Simulation summary

DFT-PBEsol predicts that CoCuAl3 (I4mm) (-1% biaxial strain in the (001) plane) has a (001) out-of-plane strain of 1.401 %.
DFT-r2SCAN predicts that Ba2HfRuO6 (P4/mmm) (-0.8% biaxial strain in the (001) plane) (remark: not the ground state) has a (001) out-of-plane strain of 0.642 %.
DFT-PBEsol predicts that Cs2CrCl4 (I4/mmm) (-1% biaxial strain in the (001) plane) has a (001) out-of-plane strain of 0.578 %.
DFT-PBE gives ordered Cd0.5Hg0.5O (P4/mmm) (+2.4% biaxial strain in the (001) plane) a (001) out-of-plane strain of -2.970 %.
DFT-PBEsol predicts that LaPd2P2 (I4/mmm) (+2.4% biaxial strain in the (001) plane) has a (001) out-of-plane strain of -2.488 %.
DFT-PBE gives Ta2NbRu3 (P4/mmm) (-2% biaxial strain in the (001) plane) a (001) out-of-plane strain of 2.206 %.
DFT-PBE gives ZrTi3NbN5 (I4mm) (-1.5% biaxial strain in the (001) plane) a (001) out-of-plane strain of 0.763 %.
DFT-PBEsol gives ordered PbZr0.5Ti0.5O3 (P4mm) (-2.4% biaxial strain in the (001) plane) a (001) out-of-plane strain of 5.643 %.
DFT-PBE predicts that rutile ZnF2 (P42/mnm) (+2.4% biaxial strain in the (001) plane) has a (001) out-of-plane strain of -1.970 %.
DFT-PBEsol gives MgNb2O6 (P42/mnm) (-0.5% biaxial strain in the (001) plane) a (001) out-of-plane strain of 0.330 %.
DFT-PBEsol predicts that rutile TiO2 (P42/mnm) (+0.75% biaxial strain in the (001) plane) has a (001) out-of-plane strain of -0.475 %.
DFT-PBE predicts that ZrTiNbN3 (I4mm) (+0.5% biaxial strain in the (001) plane) has a (001) out-of-plane strain of -0.217 %.